First-principles data

With r²SCAN+U, we obtain for NiMg$_2$SbO$_6$ (P2$_1$/m) a field gradient Vzz (Ni) of 3.00 ×10²¹ V/m², a field gradient's asymmetry (Ni) of 0.85, a quadrupole coupling size (Ni) of 11.8 MHz, a highest NQR line (Ni) of 6.55 MHz, a field gradient Vzz (Sb) of 14.2 ×10²¹ V/m² and a field gradient's asymmetry (Sb) of 0.44.

With r²SCAN, we obtain for BaCaBi$_4$O$_8$ (barium calcium bismuth oxide) (R3m) a field gradient Vzz (Ba) of -4.40 ×10²¹ V/m², a field gradient's asymmetry (Ba) of 0.00, a quadrupole coupling size (Ba) of 25.1 MHz, a highest NQR line (Ba) of 12.5 MHz, a field gradient Vzz (Ca) of -2.13 ×10²¹ V/m² and a field gradient's asymmetry (Ca) of 0.00.

With r²SCAN, we obtain for Ag$_2$SrGeF$_8$ (P2/m) a field gradient Vzz (Ge) of 3.65 ×10²¹ V/m², a field gradient's asymmetry (Ge) of 0.87, a quadrupole coupling size (Ge) of 17.3 MHz and a highest NQR line (Ge) of 2.70 MHz.

With r²SCAN+rVV10, we obtain for Mg$_2$CdZn$_2$Te$_5$ (magnesium cadmium zinc telluride) (I$\bar{4}$m2) a field gradient Vzz (Mg) of -0.27 ×10²¹ V/m², a field gradient's asymmetry (Mg) of 0.60, a quadrupole coupling size (Mg) of 1.28 MHz, a highest NQR line (Mg) of 0.361 MHz, a field gradient Vzz (Cd) of -2.33 ×10²¹ V/m² and a field gradient's asymmetry (Cd) of 0.00.

With r²SCAN, we obtain for the Mo-Rh-Zn compound MoRh$_6$Zn$_5$ (Cmmm) a field gradient Vzz (Mo) of 0.60 ×10²¹ V/m², a field gradient's asymmetry (Mo) of 0.83, a quadrupole coupling size (Mo) of 0.317 MHz and a highest NQR line (Mo) of 0.086 MHz.

With r²SCAN, we obtain for the Ti-V-Zn compound Ti$_3$VZn$_2$ (P4/mmm) a field gradient Vzz (V) of 3.08 ×10²¹ V/m², a field gradient's asymmetry (V) of 0.32, a quadrupole coupling size (V) of 3.88 MHz, a highest NQR line (V) of 0.822 MHz, a field gradient Vzz (Zn) of -0.76 ×10²¹ V/m² and a field gradient's asymmetry (Zn) of 0.87.

Calculations on Pd$_3$AgTe (palladium silver telluride) (P2$_1$/m) with r²SCAN yield a field gradient Vzz (Ag) of -1.73 ×10²¹ V/m², a field gradient's asymmetry (Ag) of 0.50, a field gradient Vzz (Te) of 1.77 ×10²¹ V/m² and a field gradient's asymmetry (Te) of 0.47.

Calculations on the Y-Ru-Au compound Y$_5$RuAu$_2$ (Pbam) with r²SCAN yield a field gradient Vzz (Ru) of -15.4 ×10²¹ V/m², a field gradient's asymmetry (Ru) of 0.86, a quadrupole coupling size (Ru) of 171 MHz and a highest NQR line (Ru) of 46.3 MHz.

With r²SCAN, we obtain for Ti$_2$VPtC (titanium vanadium platinum carbide) (P4/mmm) a field gradient Vzz (Ti) of -10.0 ×10²¹ V/m², a field gradient's asymmetry (Ti) of 0.07, a quadrupole coupling size (Ti) of 59.9 MHz, a highest NQR line (Ti) of 12.8 MHz, a field gradient Vzz (V) of -11.3 ×10²¹ V/m² and a field gradient's asymmetry (V) of 0.00.

With r²SCAN, we obtain for YCu4In8 (I4/mmm) a field gradient Vzz (Y) of 1.02 ×10²¹ V/m², a field gradient's asymmetry (Y) of 0.00, a field gradient Vzz (Cu) of -1.36 ×10²¹ V/m², a field gradient's asymmetry (Cu) of 0.45, a quadrupole coupling size (Cu) of 7.24 MHz and a highest NQR line (Cu) of 3.74 MHz.

Calculations on the Nb-Ni-Au compound NbNi$_3$Au$_2$ (Cmmm) with r²SCAN yield a field gradient Vzz (Nb) of 2.12 ×10²¹ V/m², a field gradient's asymmetry (Nb) of 0.35, a quadrupole coupling size (Nb) of 16.4 MHz and a highest NQR line (Nb) of 2.71 MHz.

Calculations on MgNi$_2$IrO$_6$ (magnesium nickel iridium oxide) (R3) with r²SCAN+U yield a field gradient Vzz (Mg) of 0.56 ×10²¹ V/m², a field gradient's asymmetry (Mg) of 0.00, a quadrupole coupling size (Mg) of 2.68 MHz and a highest NQR line (Mg) of 0.805 MHz.

With r²SCAN+U, we obtain for V$_5$SbP$_6$O$_{24}$ (P1) a field gradient Vzz (Sb) of 3.33 ×10²¹ V/m², a field gradient's asymmetry (Sb) of 0.89, a quadrupole coupling size (Sb) of 43.7 MHz and a highest NQR line (Sb) of 11.8 MHz.

Calculations on C16H12BClN2 (P21) with r²SCAN+rVV10 yield a field gradient Vzz (B) of 2.82 ×10²¹ V/m², a field gradient's asymmetry (B) of 0.30, a quadrupole coupling size (B) of 2.76 MHz, a highest NQR line (B) of 1.40 MHz, a field gradient Vzz (Cl) of 33.9 ×10²¹ V/m² and a field gradient's asymmetry (Cl) of 0.11.

With r²SCAN, we obtain for Hf$_3$Te (hafnium telluride) (I$\bar{4}$) a field gradient Vzz (Te) of 6.08 ×10²¹ V/m² and a field gradient's asymmetry (Te) of 0.81.

With r²SCAN+rVV10, we obtain for Cs$_4$LiCa$_3$Br$_{12}$ (cesium lithium calcium bromide) (Im$\bar{3}$m) a field gradient Vzz (Cs) of -1.54 ×10²¹ V/m², a field gradient's asymmetry (Cs) of 0.00, a quadrupole coupling size (Cs) of 0.128 MHz, a highest NQR line (Cs) of 0.027 MHz, a field gradient Vzz (Li) of 0.00 ×10²¹ V/m² and a field gradient Vzz (Ca) of 0.04 ×10²¹ V/m².

Calculations on ThRhP (thorium rhodium phosphide) (P6$_3$/mmc) with r²SCAN yield a field gradient Vzz (P) of -2.72 ×10²¹ V/m² and a field gradient's asymmetry (P) of 0.00.

With r²SCAN, we obtain for YNiGe (yttrium nickel germanide) (Pnma) a field gradient Vzz (Y) of 1.66 ×10²¹ V/m², a field gradient's asymmetry (Y) of 0.52, a field gradient Vzz (Ni) of 3.15 ×10²¹ V/m², a field gradient's asymmetry (Ni) of 0.79, a quadrupole coupling size (Ni) of 12.3 MHz and a highest NQR line (Ni) of 6.78 MHz.

Calculations on the La-Y-Mg compound LaY$_2$Mg$_3$ (P4/mmm) with r²SCAN yield a field gradient Vzz (La) of -7.25 ×10²¹ V/m², a field gradient's asymmetry (La) of 0.00, a quadrupole coupling size (La) of 36.1 MHz, a highest NQR line (La) of 7.74 MHz, a field gradient Vzz (Y) of 0.31 ×10²¹ V/m² and a field gradient's asymmetry (Y) of 0.00.

With r²SCAN, we obtain for the Zr-Pd-In compound ZrPd$_8$In$_2$ (C2/m) a field gradient Vzz (Zr) of 0.67 ×10²¹ V/m², a field gradient's asymmetry (Zr) of 0.01, a quadrupole coupling size (Zr) of 2.84 MHz, a highest NQR line (Zr) of 0.852 MHz, a field gradient Vzz (In) of -4.85 ×10²¹ V/m² and a field gradient's asymmetry (In) of 0.34.

With r²SCAN+U, we obtain for ZnCr$_2$O$_6$ (zinc chromium oxide) (C2/m) a field gradient Vzz (Zn) of 3.29 ×10²¹ V/m², a field gradient's asymmetry (Zn) of 0.63, a quadrupole coupling size (Zn) of 9.69 MHz, a highest NQR line (Zn) of 2.73 MHz, a field gradient Vzz (Cr) of 8.26 ×10²¹ V/m² and a field gradient's asymmetry (Cr) of 0.57.

Calculations on the W-Mo-Cr compound W$_4$Mo$_3$Cr (P4/mmm) with r²SCAN yield a field gradient Vzz (Cr) of -1.80 ×10²¹ V/m², a field gradient's asymmetry (Cr) of 0.00, a quadrupole coupling size (Cr) of 6.52 MHz and a highest NQR line (Cr) of 3.26 MHz.

Calculations on K$_2$DyBiTe$_4$ (potassium dysprosium bismuth telluride) (P2/m) with r²SCAN+rVV10 yield a field gradient Vzz (Bi) of 5.88 ×10²¹ V/m², a field gradient's asymmetry (Bi) of 0.43, a quadrupole coupling size (Bi) of 60.0 MHz and a highest NQR line (Bi) of 9.84 MHz.

Calculations on CaRh2Zn9 (I41/amd) with r²SCAN yield a field gradient Vzz (Ca) of 0.17 ×10²¹ V/m², a field gradient's asymmetry (Ca) of 0.00, a quadrupole coupling size (Ca) of 0.168 MHz, a highest NQR line (Ca) of 0.036 MHz, a field gradient Vzz (Rh) of -4.46 ×10²¹ V/m² and a field gradient's asymmetry (Rh) of 0.98.

With r²SCAN, we obtain for Rh$_3$Bi$_2$S$_2$ (rhodium bismuth sulfide) (R$\bar{3}$m) a field gradient Vzz (Rh) of -5.76 ×10²¹ V/m², a field gradient's asymmetry (Rh) of 0.57, a field gradient Vzz (S) of -0.34 ×10²¹ V/m², a field gradient's asymmetry (S) of 0.00, a quadrupole coupling size (S) of 0.571 MHz and a highest NQR line (S) of 0.285 MHz.

Calculations on the Y-Ni-Ga-Sn compound Y$_2$Ni$_4$Ga$_3$Sn (P$\bar{4}$m2) with r²SCAN yield a field gradient Vzz (Y) of 3.17 ×10²¹ V/m², a field gradient's asymmetry (Y) of 0.23, a field gradient Vzz (Sn) of -9.81 ×10²¹ V/m² and a field gradient's asymmetry (Sn) of 0.00.

With r²SCAN+U, we obtain for A-phase VO$_2$ (P4/ncc) a field gradient Vzz (V) of 6.51 ×10²¹ V/m², a field gradient's asymmetry (V) of 0.17, a quadrupole coupling size (V) of 8.19 MHz and a highest NQR line (V) of 1.75 MHz.

Calculations on Y$_4$AsSe$_3$ (I4/mmm) with r²SCAN yield a field gradient Vzz (As) of -3.09 ×10²¹ V/m², a field gradient's asymmetry (As) of 0.00, a quadrupole coupling size (As) of 23.2 MHz and a highest NQR line (As) of 11.6 MHz.

Calculations on ScRu$_6$Ge$_6$ (scandium ruthenium germanide) (P6/mmm) with r²SCAN yield a field gradient Vzz (Sc) of -2.26 ×10²¹ V/m², a field gradient's asymmetry (Sc) of 0.00, a quadrupole coupling size (Sc) of 12.0 MHz, a highest NQR line (Sc) of 2.57 MHz, a field gradient Vzz (Ru) of 4.60 ×10²¹ V/m² and a field gradient's asymmetry (Ru) of 0.90.

Calculations on the Ba-Cu-Sn compound BaCuSn$_3$ (I4mm) with r²SCAN yield a field gradient Vzz (Ba) of 1.38 ×10²¹ V/m², a field gradient's asymmetry (Ba) of 0.00, a quadrupole coupling size (Ba) of 7.85 MHz, a highest NQR line (Ba) of 3.93 MHz, a field gradient Vzz (Cu) of -0.74 ×10²¹ V/m² and a field gradient's asymmetry (Cu) of 0.00.

With r²SCAN+U+rVV10, we obtain for CaPbMnBr6 (P-31c) a field gradient Vzz (Mn) of -0.111 ×10²¹ V/m², a field gradient's asymmetry (Mn) of 0.00, a quadrupole coupling size (Mn) of 0.884 MHz, a highest NQR line (Mn) of 0.265 MHz, a field gradient Vzz (Br) of 15.9 ×10²¹ V/m² and a field gradient's asymmetry (Br) of 0.94.

Calculations on SrMgIrZn (R3m) with r²SCAN yield a field gradient Vzz (Sr) of -6.95 ×10²¹ V/m², a field gradient's asymmetry (Sr) of 0.00, a quadrupole coupling size (Sr) of 51.3 MHz, a highest NQR line (Sr) of 8.54 MHz, a field gradient Vzz (Mg) of 2.42 ×10²¹ V/m² and a field gradient's asymmetry (Mg) of 0.00.